| Crystal | Space group | Theory | Shear modulus [GPa] | Young's modulus [GPa] |
|---|---|---|---|---|
| GeTa₃Te₆ | Pnma | r2SCAN+rVV10 | 25 | 63 |
| Sn₃Zr₅Si | P6₃/mcm | r²SCAN | 80 | 195 |
| Sc₃BiTe₂ | Immm | r²SCAN | 35 | 90 |
| Re3Se7Br7 | P31c | r2SCAN+rVV10 | 9 | 23 |